DFT results

SbB3O6 in C2 was studied in r2SCANh, where its calculated minimum direct band gap equals 5.78 eV, its calculated E$_{g}$ (with SOC) equals 5.23 eV, its mass density equals 3.78 g cm⁻³ and its energy above the convex hull of competing phases equals -26 meV per atom.